Within SevenNet-0 (machine-learned potential), tetragonal ZnAl4Si (space group I41/amd) is found to have a C44 of 13.11 GPa, an isotropic Poisson ratio (VRH) of 0.432, a longitudinal sound speed in the polycrystalline material of 5.396 km/s, an aggregate shear-wave velocity V_S of 1.866 km/s and a Debye temperature from elastic constants of 241.1 K.
Within hybrid DFT (HSE06), monoclinic Ti4PAsBiSb (space group P2/m) is found to have a compression modulus of 112 GPa.
Within hybrid DFT (HSE06), PdSb2 (space group Pnnm) (+2.4% uniaxial strain along [010], other dimensions held) is found to have a calculated band gap of 0.00 eV. When unstrained PdSb2 (Pa-3) is measured, the band gap is 0 eV (a metal, no gap).
rhombohedral LiMgBi (space group R-3m) was studied in DFT (r2SCAN), where its aggregate shear-wave velocity V_S equals 2.130 km/s and its Debye temperature from elastic constants equals 236.3 K.